{"compound": "aluminium orthovanadate", "space_group": "F-43m", "method": "DFT-HSE06", "lattice constant a [Å]": 7.923, "density [g/cm³]": 1.895, "mean distance to the nearest neighbour [Å]": 1.696, "shortest distance from V to its first shell of neighbours [Å]": 1.686, "longest distance from V to its first shell of neighbours [Å]": 1.686}
{"compound": "SrZnOTe", "space_group": "P63mc", "method": "DFT-HSE06", "computed band gap [eV]": 2.8}
{"compound": "Ca2IrGaN", "space_group": "P4/mmm", "method": "DFT-r2SCAN", "remark": "without LO-TO splitting", "highest zone-center phonon [cm-1]": 820}
{"compound": "SnMoS4", "space_group": "Cm", "method": "rVV10", "volume [Å³/atom]": 21}